## amorphous InGaZnO4, Ga atom (neighbours O at 1.85, 1.85, 1.87 and 1.87 Å; nearest metal Ga at 3.03 Å; 3.84 Å from the defect) at interstitial H (charge +1; as a hydroxyl; nearest metals Zn at 2.2 Å, Zn at 2.4 Å, In at 2.5 Å, Ga at 2.7 Å and Ga at 2.8 Å)
HSE06 on r2SCAN geometries results
remark: such values missed their lab check; a learned potential made the glass
quadrupole coupling C_Q of ⁷¹Ga: 15.1 MHz
field-gradient asymmetry η: 0.78

## amorphous indium gallium zinc oxide with an atomic ratio of In:Ga:Zn = 1:2:1, Ga atom (bonded to 4 O at 1.79 to 1.90 Å) (the higher in coupling of 2 such), quenched structure 1, no defects
HSE06 on r2SCAN geometries results
remark: such values missed their lab check; a learned potential made the glass; the sign means little, as η is near 1
quadrupole coupling C_Q of ⁷¹Ga: 31.8 MHz

## Ga-Zn-O in the amorphous phase (Ga:Zn at. ratio 1:2), Ga atom (bonded to 4 O at 1.82 to 1.91 Å), quenched structure 2, no defects
LAK on r2SCAN geometries results
remark: such values missed their lab check; a learned potential made the glass
quadrupole coupling C_Q of ⁷¹Ga: 22.9 MHz

## amorphous Ga₂O₃, Ga atom (bonded to 4 O; 2.57 Å from the defect) at interstitial H (charge -1; as H on metal; nearest metals Ga at 1.7 Å, Ga at 1.8 Å, Ga at 2.6 Å, Ga at 3.2 Å and Ga at 3.4 Å)
HSE06 on r2SCAN geometries results
remark: such values missed their lab check; a learned potential made the glass; usually not the lowest form at this charge
quadrupole coupling C_Q of ⁷¹Ga: -17.0 MHz

## amorphous indium gallium zinc oxide with an atomic ratio of In:Ga:Zn = 3:1:2, Ga atom (bonded to 4 O at 1.81 to 1.91 Å), quenched structure 7, no defects
r²SCAN results
remark: such values missed their lab check; a learned potential made the glass
quadrupole coupling C_Q of ⁷¹Ga: 24.6 MHz
field-gradient asymmetry η: 0.31

## Ga-Zn-O in the amorphous phase (Ga:Zn at. ratio 5:1), Ga atom (bonded to 4 O; 3.81 Å from the defect) at interstitial H (charge -1; as a hydroxyl; nearest metals Ga at 2.3 Å, Zn at 2.8 Å, Ga at 3.0 Å, Ga at 3.1 Å and Ga at 3.1 Å)
HSE06 on r2SCAN geometries results
remark: such values missed their lab check; a learned potential made the glass; metals trap two of the electrons, and in HSE06 such forms are almost never as stable as charge +1
quadrupole coupling C_Q of ⁷¹Ga: 12.6 MHz

## amorphous indium gallium zinc oxide with an atomic ratio of In:Ga:Zn = 4:2:3, Ga atom (bonded to 4 O; 2.91 Å from the defect) at an O vacancy holding one H (charge +1; as H on metal; the missing O was bonded to 1 In, 1 Ga and 2 Zn; nearest metals Zn at 1.8 Å, Zn at 2.1 Å, In at 2.5 Å, Ga at 2.9 Å and Zn at 3.4 Å)
r²SCAN results
remark: such values missed their lab check; a learned potential made the glass
quadrupole coupling C_Q of ⁷¹Ga: 19.4 MHz
field-gradient asymmetry η: 0.55

## amorphous indium gallium zinc oxide with an atomic ratio of In:Ga:Zn = 2:1:1, Ga atom (bonded to 4 O; 2.96 Å from the defect) at interstitial H (charge -1; as a hydroxyl; nearest metals Zn at 2.5 Å, Zn at 2.6 Å, Ga at 2.7 Å, In at 2.8 Å and Ga at 3.0 Å)
HSE06 on r2SCAN geometries results
remark: such values missed their lab check; a learned potential made the glass; the structure isn't a minimum in HSE06; metals trap two of the electrons, and in HSE06 such forms are almost never as stable as charge +1; includes a lasting rearrangement of the glass
quadrupole coupling C_Q of ⁷¹Ga: 12.1 MHz